r2SCAN+rVV10//rev-vdW-DF2 run on CH3CH2I adsorbed on Rh(111) with an F precoverage of 9.9 nm⁻², 1.01 nm² cell (remark: the same calculation in rev-vdW-DF2 missed its lab check on clean surfaces; the slab's lower magnetic state isn't used) finished: adsorption energy E_ads (negative = bound) = -1.89 eV, adsorption energy relative to that on the clean surface (positive = destabilized) = -0.32 eV
LAK on r2SCAN geometries run on AlN (P63mc) with Te on 6.25% of the N sites (3.0×10²¹ cm⁻³), periodic array of neutral dopants, at the undoped r2SCAN lattice, no spin-orbit coupling (remark: not checked against measurements; the structure may be peculiar to so small a cell; the conduction band edge is ill-defined) finished: dopant-induced shift of the lowest split conduction-band-edge level in the minority spin channel = -1.008 eV, spectral weight of the lowest component of the split conduction band minimum in the minority-spin channel = 35 %, energy shift on doping of the second-lowest component of the split conduction band minimum in the minority-spin channel = 0.576 eV, spectral weight of the second-lowest CBM-derived level (minority spin) = 45 %
RPBE//r2SCAN+rVV10 run on otherwise bare NiSi(010) slab (Pnma, with b the smallest lattice parameter) carrying 0.9 S adatoms per nm², 1.13 nm² cell (remark: a rebuilt layer, which a real surface needn't reach; the starting surface has a lower form) finished: WF = 4.71 eV, shift in work function (ΔΦ) caused by the surface modification = 0.16 eV
r2SCAN molecular dynamics run on fluorinated monoclinic HfO2(-111), with 18.3 F per nm², after 2.3 exchanges per nm² of O for 2 F, one impact of a neutral 25 eV Ar atom, incident along the normal, on a line that passes 1.32 Å from F 1.0 Å above the top and 0.56 Å from Hf 0.5 Å below the top, slab at 0 K, depths below the host's highest atom, negative above it (remark: one trajectory, not a mean) finished: projectile depth at 38.1 fs = -0.91 angstrom, projectile depth at 47.1 fs = -0.97 angstrom, projectile depth at 56 fs = -1.10 angstrom, projectile depth at 64.8 fs = -1.23 angstrom, projectile depth at 73.6 fs = -1.37 angstrom
r2SCAN run on non-crystalline Ga-Zn oxide of metal composition Ga:Zn = 1:1, O atom (bonded to 1 Ga and 3 Zn; 3.12 Å from the defect) at interstitial H (charge +1; as a hydroxyl; nearest metals Zn at 2.4 Å, Zn at 2.4 Å, Zn at 2.4 Å, Zn at 2.7 Å and Ga at 2.7 Å) (remark: not checked against measurements; a learned potential made the glass; without the cell's charged background, about 0.2 eV higher per unit of positive charge; with the core hole its sign may differ) finished: O 1s BE shift (initial state only) vs. mean O BE of the defect-free film = 0.13 eV, O 1s binding energy shift without final-state effects, relative to the same atom in the absence of the defect = 0.00 eV
r2SCAN run on amorphous oxide with a metal composition of In:Ga:Zn = 1:1:2, Zn atom (bonded to 4 O; to 5 O without the defect; 2.40 Å from the defect) at an O vacancy holding one H (charge -1; as H on metal; the missing O was bonded to 1 In, 1 Ga and 1 Zn; nearest metals Ga at 1.7 Å, In at 2.2 Å, Zn at 2.4 Å, Zn at 3.1 Å and Zn at 3.2 Å) (remark: not checked against measurements; a learned potential made the glass; it may ionize in a larger cell; metals trap two of the electrons, and in HSE06 such forms are almost never as stable as charge +1; without the cell's charged background, about 0.2 eV higher per unit of positive charge; with the core hole its sign may differ) finished: Zn 1s BE shift (initial state only) vs. mean Zn BE of the defect-free film = 0.27 eV, Zn 1s binding energy shift without final-state effects, relative to the same atom in the absence of the defect = 0.40 eV
rev-vdW-DF2 on r2SCAN+rVV10 geometries run on amorphous organosilicate dielectric (SiCOH) containing one -CH3 group per silicon atom (simulated as Si22C22O33H66), reaction Si-CH3 + CH3OH → Si-OCH3 + CH4 of one molecule with one Si-CH3 bond, mean over 3 typical bonds (remark: barely checked against measurements; the glass is a bond-switching model; probably about 0.2 eV too low, to judge by coupled cluster on molecules) finished: transition-state energy relative to the gas-phase molecule and pristine glass = 1.90 eV, E_a (from the molecule's lowest state next to the bond) = 2.01 eV
r2SCAN+rVV10 run on carbon-doped oxide (SiCOH) with one CH3 for every three Si (amorphous Si30C10O55H30 model), reaction Si-CH3 + H2S → Si-SH + CH4 of one molecule with one Si-CH3 bond, at one 1.83 Å bond picked as typical, with the attacked Si bonded to 3 O and 1 C, and the leaving C to 3 H and 1 Si at angles of 110°, 111° and 112° to the bond, before the molecule comes (remark: the glass is a bond-switching model) finished: Bader charge on the attacked Si atom = 3.14 e, Bader charge on the leaving C atom = -0.79 e
LDA on r2SCAN+rVV10 geometries run on 6-cation-layer free-standing (001) slab of α-PbO2-structured GeO2 (Pbcn), indexed on a 4.3 × 5.3 × 4.8 Å cell, 2×1 cell, with 5 H2O taken up on each face per 46 Å² cell (remark: not checked against measurements; some molecules are loosely bound and turn easily; sensitive to the arrangement of H) finished: abs(E_vac(top face) − E_vac(bottom face)) = 0.00 eV
r2SCAN-D4//ωB97X-D3(BJ) run on gas-phase dissociative ionization e⁻ + AsMe2(NEt2) → AsMe2 + NEt2⁺ (rearranged) + 2 e⁻ (remark: not checked against measurements) finished: thermochemical threshold E_th(0 K) = 7.35 eV
ωB97M-V//r2SCAN+rVV10 run on 6-fold site of α-AlF3(01-12), reaction Al(acac)* + 2 F* → Al vacancy + AlF2(acac)(g) at a top Al atom (originally bonded to 6 F), 1.92 nm² cell (remark: not checked against measurements) finished: desorption energy of the volatile etch product = 5.64 eV
HSE06 on r2SCAN+rVV10 geometries run on layered hexagonal (held flat) AlN with Ca on 8.33% of the cation sites and Ti on 8.33% of the cation sites, clamped to the wurtzite phase's (0001) plane at 0% biaxial strain, one quasi-random Al40Ca4Ti4N48 cell (remark: not checked against measurements) finished: relative energy with respect to the wurtzite film = 364.0 meV per formula unit
PBEsol run on Si(100)-(2×1), with one H on each dimer atom, band of the bend of SiH bonded to three Si (2 modes per cell) at the reacting site before the step Si-H* + SiPh(OMe)3 → Si-SiPh(OMe)2* + MeOH, 1.2 nm² cell (remark: not checked against measurements; rough, from few k-points) finished: IR intensity per cell summed over both in-plane directions = 580 km/mol
HSE06 run on SiO2 on 4H-SiC(11-20), C atom (bonded to 1 H at 1.09 Å and 3 Si at 1.86 to 1.90 Å; bonded to the added H; 2.2 Å into the 4H-SiC from the interface) at a Si vacancy with added 2 H (charge 0; 2.1 Å into the 4H-SiC from the interface) in a stack (remark: one small model of the interface) finished: ground-state intrinsic atomic orbital charge q_IAO of C = -1.00 e
HSE06 run on ZrSiO4 (I41/amd), Na on Si's site (remark: this charge state isn't settled) finished: minimum Na–O interatomic distance in charge state 0 = 1.97 angstrom, off-center distance of the Na dopant, charge state 0 = 1.45 angstrom, minimum Na–O interatomic distance in charge state -3 = 1.96 angstrom, off-center distance of the Na dopant, charge state -3 = 0.01 angstrom
r2SCAN+rVV10 run on (101) surface of α-cristobalite SiO2 with 4.9 Q³ silanols per nm², reaction O-H* + TiCp(OMe)3 → O-Ti(C5H5)(OMe)2* + MeOH (first ligand exchange), 1.63 nm² cell (remark: not checked against measurements) finished: energy of adsorption of the unreacted species (exothermic taken as negative) = -1.36 eV, ΔE_rxn (separated reactants → separated products) = -0.79 eV, final-state energy with the by-product desorbed, referenced to the isolated reactants (best site found) = -1.03 eV, relative energy of the adsorbed product state before desorption (separated reactants = 0) = -1.50 eV, desorption energy of the gas-phase product = 0.70 eV